- ordered PbZr$_{0.5}$Ti$_{0.5}$O$_3$ [R3m]: DFT-PBE energy relative to the P4/mmm structure -34.42 meV/atom
- Pb2HfTiO6 [P4/mmm], started as Pmmm: MACE-MPA-0 (machine-learned potential) energy relative to the P4/mmm structure 0.00 meV/atom
- AgAl [Pm$\bar{3}$m]: DFT-PBE (remark: doubtful) energy relative to the P4/mmm structure 53.06 meV/atom
- ordered SrZr$_{0.5}$Hf$_{0.5}$O$_3$ [P4mm]: DFT-PBEsol energy relative to the P4/mmm structure -1.17 meV/atom
- B2 RuNb [Pm$\bar{3}$m]: SCAN (remark: doubtful: it includes the strain energy of another functional's geometry) energy relative to the P4/mmm structure 25.72 meV/atom
- WHf [Pm$\bar{3}$m]: DFT-PBE (remark: doubtful: it includes the strain energy of another functional's geometry) energy relative to the P4/mmm structure -148.3 meV/atom
- bismuth sodium titanate [R3]: PBE+U (remark: doubtful: it includes the strain energy of another functional's geometry) energy relative to the P4/mmm structure -16.24 meV/atom
- ordered Mg$_{0.75}$Zn$_{0.25}$O [R$\bar{3}$m]: DFT-PBE energy relative to the P4/mmm structure 1.01 meV/atom
- Ba2ZrTiO6 [Fm-3m]: DFT-PBE energy relative to the P4/mmm structure -10.43 meV/atom